r2SCAN+U+rVV10 gives Cl6 Cu2 K2 Rb1 (C2/m, no. 12) an enthalpy of formation of -1.51 eV atom⁻¹.
r2SCAN meta-GGA gives Ca$_2$Ag$_3$ZnGa$_4$ (P-4m2, No. 115) an enthalpy of formation of -0.30 eV atom⁻¹.
r2SCAN+U gives Na$_2$CuCrF$_7$ (Pnma, No. 62) an enthalpy of formation of -2.73 eV atom⁻¹.
r2SCAN meta-GGA gives RbCaInF$_6$ (Imma, No. 74) an enthalpy of formation of -3.30 eV atom⁻¹.
r2SCAN meta-GGA gives Ti$_4$NbN$_4$ (I4/m, No. 87) an enthalpy of formation of -1.71 eV atom⁻¹.
r2SCAN+U predicts that Ag$_2$NiNpO$_6$ (R-3, No. 148) has an enthalpy of formation of -1.36 eV atom⁻¹.
r2SCAN meta-GGA predicts that Sr$_2$CuWO$_6$ (strontium copper tungstate) (I4/mmm, No. 139) has an enthalpy of formation of -2.48 eV atom⁻¹.
r2SCAN meta-GGA gives Pd2OF3 (Pm) an enthalpy of formation of -1.11 eV atom⁻¹.
r2SCAN meta-GGA predicts that LaPdPt$_4$ (P-6m2, No. 187) has an enthalpy of formation of -0.81 eV atom⁻¹.
r2SCAN meta-GGA gives Cs$_2$SeO$_3$ (cesium selenite) (P-3m1, No. 164) an enthalpy of formation of -1.59 eV atom⁻¹.
r2SCAN meta-GGA predicts that Ti2Mo3Si4 (P21/c) has an enthalpy of formation of -0.58 eV atom⁻¹.
r2SCAN meta-GGA predicts that Ag1 N2 Ti4 (Cmcm, no. 63) has an enthalpy of formation of -1.14 eV atom⁻¹.
r2SCAN meta-GGA predicts that RbKSi$_2$O$_5$ (P2$_1$/c, No. 14) has an enthalpy of formation of -2.73 eV atom⁻¹.
r2SCAN+U+rVV10 gives KNiBr3 (P63/mmc) an enthalpy of formation of -1.17 eV atom⁻¹.
r2SCAN+U predicts that Ag$_5$Ni$_2$F$_{12}$ (C2/m, No. 12) has an enthalpy of formation of -1.59 eV atom⁻¹.
r2SCAN meta-GGA gives Ba$_6$Pd$_2$Ag (P-31m, No. 162) an enthalpy of formation of -0.35 eV atom⁻¹.
r2SCAN meta-GGA predicts that RbKAgF4 (Cmcm) has an enthalpy of formation of -2.28 eV atom⁻¹.
r2SCAN meta-GGA gives Y$_3$AgAl$_3$Ge$_2$ (P-62m, No. 189) an enthalpy of formation of -0.68 eV atom⁻¹.
r2SCAN+rVV10 predicts that Cs$_2$LiAgSe$_2$ (Ibam, No. 72) has an enthalpy of formation of -1.10 eV atom⁻¹.
r2SCAN meta-GGA predicts that Ni$_4$Zn$_3$In (R-3m, No. 166) has an enthalpy of formation of -0.18 eV atom⁻¹.
r2SCAN meta-GGA gives Ti$_2$MnCo$_3$ (P6$_3$/mmc, No. 194) an enthalpy of formation of -0.23 eV atom⁻¹.
r2SCAN+rVV10 gives C$_{38}$H$_{18}$O$_{12}$S$_2$ (P-1, No. 2) an enthalpy of formation of -0.24 eV atom⁻¹.
r2SCAN meta-GGA predicts that CoRuP (Pnma) has an enthalpy of formation of -0.49 eV atom⁻¹.
r2SCAN meta-GGA predicts that Sr$_2$YPd$_4$Ge$_3$ (P-4m2, No. 115) has an enthalpy of formation of -0.78 eV atom⁻¹.
r2SCAN meta-GGA predicts that ZrNi$_4$Ga (F-43m, No. 216) has an enthalpy of formation of -0.41 eV atom⁻¹.
r2SCAN meta-GGA predicts that CaCuScTeSe$_2$ (Cmcm, No. 63) has an enthalpy of formation of -1.49 eV atom⁻¹.
r2SCAN meta-GGA predicts that PaNpVO$_6$ (P-31c, No. 163) has an enthalpy of formation of -3.36 eV atom⁻¹.
r2SCAN meta-GGA predicts that Nb2Mo (I4/mmm) has an enthalpy of formation of -0.10 eV atom⁻¹.
r2SCAN+U predicts that ordered CeI1.5Cl1.5 (P-6) has an enthalpy of formation of -2.20 eV atom⁻¹.
r2SCAN+rVV10 predicts that CsAgCeCl$_6$ (P-31c, No. 163) has an enthalpy of formation of -1.95 eV atom⁻¹.
r2SCAN meta-GGA gives HfZrRuRh (F-43m, No. 216) an enthalpy of formation of -0.79 eV atom⁻¹.
r2SCAN meta-GGA predicts that TiPtGa$_2$ (Cmcm, No. 63) has an enthalpy of formation of -0.67 eV atom⁻¹.